Task: estimate the r²SCAN result for Y3Ga2PbGe (Cm).
Answer: atomic volume 23.9 Å³/atom

Q: What does AM05 give for Ni3GeS4 (Pmm2)?
A: The calculated E_gap is 0.00 eV.